We ran MEAM (force field) on Co4Cu3 (P3m1) and found that its atomic volume is 11 Å³/atom.

We ran GGA-PBE on TmMo₂Ni₁₀ (Immm, No. 71) and found that its atomic volume is 13 Å³/atom.